DFT results

Q: What does BEEF-vdW give for CoAg3Cu2(11-20) (space group P3m1, #156) (6.8 Å thick layer)?
A: The average DOS within approximately ±0.2 eV of the Fermi level is 0.520 states/eV per atom and the maximum local spin moment is 1.844 μ_B.